Calculated properties

[r2SCAN] InCd2NaBr6 [R3, rhombohedral]: mass per unit volume = 4.539 g/cm³, average nearest-neighbor distance = 2.824 angstrom, lattice parameter along the a axis = 7.503 angstrom, lattice constant c = 18.96 angstrom, average nearest-neighbor distance around Cd (CN = 6) = 2.793 angstrom
[MS0] B2 LuZn [Pm-3m]: calculated band gap = 0.00 eV
[HSE06] ordered PdGe0.5Si0.5 [Pmc21, orthorhombic]: calculated band gap = 0.00 eV
[PET-OMat-S (machine-learned potential)] CuAu2Mg3 [Cmmm, orthorhombic], on the lattice of Mg3Ir2Cu: frequency of the lowest Γ-point optical mode (negative values denote imaginary frequencies) = 55.56 cm⁻¹